| Formula | Space group | Theory | Result | experiment |
|---|---|---|---|---|
| B2 nickel monoaluminide | Pm-3m | optB86b-vdW | energy of formation -0.7 eV/atom | formation enthalpy = -117.6 kJ/mol (298 K, solid alloy from solid Ni and Al) |
| hcp chromium monohydride | - | LDA | lattice constant a 2.624 Å; lattice constant c 4.264 Å | a = 2.727 Å (hcp) |